DFT results

MnRh2Ga2Al2 in R-3m, (01-15) surface
functional: the study of adsorption in HSE06 (starting from r2SCAN's structures)
adsorption energy of H by HSE06: -0.35 eV

CoTa2F12·2H2O in No. 1
functional: r2SCAN+rVV10
largest atomic moment: 2.56 μB
magnetisation: 0.00 T
lead of parallel spins over the best other order: -2 meV per magnetic atom

Sc2TaC2 in No. 164
functional: r2SCAN meta-GGA
density: 6.79 g/cm³
energy above competing phases: -56 meV/atom
cohesive energy: 7.01 eV/atom
states at Fermi level: 0.29 per eV per atom

CdZn2O3 in No. 160
functional: r2SCAN+rVV10
formation energy: -1.46 eV per atom

Sr23Si8TeO40 in No. 3
functional: r2SCAN meta-GGA
magnetic moment: 0.00 μB per atom

CaCuI in No. 164
functional: r2SCAN meta-GGA
magnetic moment: 0.00 μB per atom

ZnGa4As4S in No. 160
functional: HSE06 hybrid DFT
magnetic moment: 0.00 μB per atom

(011)-oriented MgCdZn3O5 surface in No. 14
functional: r2SCAN meta-GGA
surface energy: 0.93 J/m²

NaCdAs7O18 in No. 160
functional: r2SCAN+rVV10
volume: 11.0 Å³ per atom

(001)-oriented Tl2HfO3 surface in No. 62
functional: r2SCAN+rVV10
surface energy: 0.39 J/m²

LiThCu4 in No. 186
functional: r2SCAN meta-GGA
volume: 15.6 Å³ per atom

(20-3)-oriented K15Sc7Ir8O30 surface in No. 8
functional: r2SCAN meta-GGA
remark: may be polar
surface energy: 0.83 J/m²

Li2BaTa2O7 in No. 139
functional: r2SCAN meta-GGA
calculated band gap: 2.72 eV

body-centered cubic silver(I) phosphate
functional: r2SCAN meta-GGA
formation energy: -1.19 eV per atom
measured: formation enthalpy -990 kJ/mol (cubic, 298 K)

K3Fe6Co18GeP14 in No. 35
functional: r2SCAN meta-GGA
shear modulus: 61 GPa
Young's modulus: 150 GPa

CoAl3O6 in No. 206
functional: HSE06 hybrid DFT
calculated least direct gap: 4.42 eV
density: 4.50 g/cm³
energy above competing phases: 53 meV/atom

(100)-oriented Au3TaSe4 surface in No. 215
functional: r2SCAN+rVV10
surface energy: 0.43 J/m²

BiAsS3 in No. 14
functional: HSE06 hybrid DFT
calculated least direct gap: 2.37 eV
calculated band gap with spin-orbit coupling: 1.82 eV

Tc3Co in No. 194
functional: r2SCAN meta-GGA
formation energy: 0.00 eV per atom

Nb6HgBi in No. 63
functional: r2SCAN meta-GGA
volume: 20.6 Å³ per atom

ordered In0.5Ga0.5Te in No. 160
functional: r2SCAN+rVV10
volume: 33.2 Å³ per atom

(001)-oriented Co7Ge2 surface in No. 12
functional: r2SCAN meta-GGA
work function: 4.66 eV

(111)-oriented LiTb4Ni surface in No. 216
functional: RPBE
adsorption energy of H by RPBE: -1.02 eV

gold in No. 223
functional: the RPA on two polymorphs (on r2SCAN's orbitals)
energy above the other structure by the RPA: 118 meV per atom

Rb8Mo3O12(AsO4) in P-1
functional: r2SCAN+U
shear modulus: 12 GPa
Young's modulus: 31 GPa

Cs3Sc8Th3Se16 in R-3m
functional: DFT (PBEsol)
magnetic moment: 0.00 μB per atom

Tl6Si2O7 in No. 147
functional: r2SCAN meta-GGA
magnetic moment: 0.00 μB per atom

(311)-oriented Mg4As2Se surface in No. 227
functional: r2SCAN meta-GGA
remark: may be polar
surface energy: 0.75 J/m²

double perovskite LiBa2ReO6
functional: r2SCAN meta-GGA
volume: 13.4 Å³ per atom

Rb2Co3Ni6In6Sn5 in No. 160
functional: r2SCAN+rVV10
formation energy: -0.12 eV per atom

Sr2ZnHfO5 in No. 46, ion: Cu, by: interstitial, directions: 1
functional: r2SCAN (on a learned potential's structures, which DFT didn't relax again where its forces were small, with any size correction from that potential's own relaxations)
migration barrier for interstitial Cu along the easiest path: 0.77 eV

Mg13Ti3O14 in No. 221
functional: r2SCAN meta-GGA
bulk modulus: 158 GPa